DFT results

| Compound | Symmetry | Case | Functional | Remark | Result |
|---|---|---|---|---|---|
| AlHf | Cmcm, #63 | at stoichiometry | r²SCAN + transition-state theory with r²SCAN vibrations | this method missed its lab check on diffusion in compounds; a lower path may exist | activation energy for net-transport (non-tracer) diffusion of Al along the c axis at 300 °C 3.32 eV; log10 of the mass-transport (non-tracer) diffusion coefficient of Al along the c axis in cm²/s at 100 °C -45.9; log10 of the mass-transport (non-tracer) diffusion coefficient of Al along the c axis in cm²/s at 300 °C -30.3; log10 of the mass-transport (non-tracer) diffusion coefficient of Al along the c axis in cm²/s at 400 °C -25.9; frequency factor D0 for net transport of aluminum along c, as distinct from tracer diffusion 0.09 cm²/s; activation volume ΔV* of the net-transport diffusion coefficient of Al along c (not the tracer coefficient) 0.69 atomic volumes |
| MoAl5 | R-3c, #167 | 0.2 at.% Mo-rich | RPBE + transition-state theory with r²SCAN vibrations | the same calculation in r2SCAN missed its lab check on diffusion in compounds; a lower path may exist | activation energy for net-transport (non-tracer) diffusion of Al in the basal plane at 300 °C 0.88 eV; common logarithm of the basal-plane net-transport diffusivity (not the tracer value) of aluminum in cm²/s at 100 °C -14.2; common logarithm of the basal-plane net-transport diffusivity (not the tracer value) of aluminum in cm²/s at 300 °C -10.1; common logarithm of the basal-plane net-transport diffusivity (not the tracer value) of aluminum in cm²/s at 400 °C -9.0 |
| ZrAl | Cmcm | stoichiometric crystal | PBEsol + transition-state theory with r²SCAN vibrations | the same calculation in r2SCAN missed its lab check on diffusion in compounds; a lower path may exist | Ea of the net-transport (non-tracer) diffusivity of Al along b at 300 °C 4.04 eV; log₁₀(Db / cm² s⁻¹) for net Al transport at 100 °C (non-tracer) -53.9; log₁₀(Db / cm² s⁻¹) for net Al transport at 300 °C (non-tracer) -34.8; log₁₀(Db / cm² s⁻¹) for net Al transport at 400 °C (non-tracer) -29.6 |
| Al3Zr | I4/mmm | 0.2 at.% excess Al, D023 structure | r²SCAN + transition-state theory with r²SCAN vibrations | this method missed its lab check on diffusion in compounds; a lower path may exist | activation energy for net-transport (non-tracer) diffusion of Al in the basal plane at 300 °C 2.37 eV; common logarithm of the basal-plane net-transport diffusivity (not the tracer value) of aluminum in cm²/s at 100 °C -33.6; common logarithm of the basal-plane net-transport diffusivity (not the tracer value) of aluminum in cm²/s at 300 °C -22.4; common logarithm of the basal-plane net-transport diffusivity (not the tracer value) of aluminum in cm²/s at 400 °C -19.3; pre-exponential factor of the net-transport (non-tracer) diffusion coefficient of Al in the basal plane 0.03 cm²/s; activation volume for Al diffusion perpendicular to the c axis, net transport rather than tracer -0.05 atomic volumes |
| Al3Ni | Pnma | 0.2 at.% excess Al | RPBE + transition-state theory with r²SCAN vibrations | the same calculation in r2SCAN missed its lab check on diffusion in compounds; leaves out a mechanism that could be faster; a lower path may exist | Ea of the net-transport (non-tracer) diffusivity of Al along b at 300 °C 2.01 eV; log₁₀(Db / cm² s⁻¹) for net Al transport at 100 °C (non-tracer) -28.1; log₁₀(Db / cm² s⁻¹) for net Al transport at 300 °C (non-tracer) -18.9; log₁₀(Db / cm² s⁻¹) for net Al transport at 400 °C (non-tracer) -16.2 |
| Al3V | I4/mmm | stoichiometric crystal, D022 structure | RPBE + transition-state theory with r²SCAN vibrations | the same calculation in r2SCAN missed its lab check on diffusion in compounds; a lower path may exist | activation energy for net-transport (non-tracer) diffusion of Al in the basal plane at 300 °C 2.32 eV; common logarithm of the basal-plane net-transport diffusivity (not the tracer value) of aluminum in cm²/s at 100 °C -32.5; common logarithm of the basal-plane net-transport diffusivity (not the tracer value) of aluminum in cm²/s at 300 °C -21.6; common logarithm of the basal-plane net-transport diffusivity (not the tracer value) of aluminum in cm²/s at 400 °C -18.6 |
| AlOs | Pm-3m, #221 | 0.2 at.% Os-rich | PBEsol + transition-state theory with r²SCAN vibrations | the same calculation in r2SCAN missed its lab check on diffusion in compounds; a lower path may exist | diffusion activation energy Q of Al for net transport, not tracer diffusion, at 300 °C 3.76 eV; lg D of Al at 100 °C, mass-transport diffusivity rather than tracer diffusivity, D in cm² s⁻¹ -57.2; lg D of Al at 300 °C, mass-transport diffusivity rather than tracer diffusivity, D in cm² s⁻¹ -39.5; lg D of Al at 400 °C, mass-transport diffusivity rather than tracer diffusivity, D in cm² s⁻¹ -34.6 |
| TiAl3 | I4/mmm, #139 | D0_22 phase at stoichiometry | RPBE + transition-state theory with r²SCAN vibrations | the same calculation in r2SCAN missed its lab check on diffusion in compounds | activation energy for net-transport (non-tracer) diffusion of Al in the basal plane at 300 °C 2.90 eV; common logarithm of the basal-plane net-transport diffusivity (not the tracer value) of aluminum in cm²/s at 100 °C -40.0; common logarithm of the basal-plane net-transport diffusivity (not the tracer value) of aluminum in cm²/s at 300 °C -26.3; common logarithm of the basal-plane net-transport diffusivity (not the tracer value) of aluminum in cm²/s at 400 °C -22.5 |